Simulation summary

crystal  system  theory  remark  shortest bond from adsorbate O to surface Rh [Å]  O-O bond length within the adsorbate [Å]
O2 adsorbed on the Rh(211) surface precovered with 5.6 × 10^14 Cl atoms/cm²  surface cell area 1.07 nm²  rev-vdW-DF2  an adsorbed state may be short-lived  1.98  1.40